Crystal & Symmetry & Case & Method & Wavenumber of the lowest-lying optical phonon at the Brillouin zone centre (negative if imaginary) [cm-1] \\
\hline
S1 Se1 Zr1 & P3m1 & +1.2% uniaxial strain along [11-20] & PET-OMAD-S+D3(BJ) (machine-learned potential) & 127.4 \\